{"compound": "HfMoV2S8", "space_group": "P2/m", "method": "DFT (PBE)", "theoretical energy band gap [eV]": 0.00}
{"compound": "hcp Li", "space_group": "P63/mmc", "method": "DFT (r2SCAN)", "theoretical energy band gap [eV]": 0.00, "experiment": "Li (bcc, Im-3m): band gap 0 eV (a metal, no gap)"}